Q: What does r2SCAN on r2SCAN+rVV10 geometries give for a Pca2_1 ZrO<sub>2</sub> (100) slab in vacuum (6 cation layers) (polar c axis, coverage of 2 H<sub>2</sub>O per 26 Å² on each face) (remark: not checked against measurements; sensitive to the arrangement of H)?
A: The magnitude of the difference between its faces' vacuum levels is 0.00 eV.